Computed values

When RbBr2I [P4/mmm] is calculated with PBE (remark: doubtful), the hole effective mass m_h* harmonically averaged over directions is 0.172 mₑ.